Crystal; Symmetry; System; Functional; Calculated band gap E_g [eV]
Ni₂CoMg₆; P2; +2% equibiaxial strain in (001); PBEsol; 0.0
TiBi2AlO6; R3; +2.25% shear strain between [11-20] and [0001]; PBEsol; 0.0
ordered PbHf₀.₅Ti₀.₅O₃; P4mm; uniaxially strained by +0.5% along [001]; PBE; 2.4
Ba₈Sb₄OH₂; I4/mmm; -; HSE03; 1.0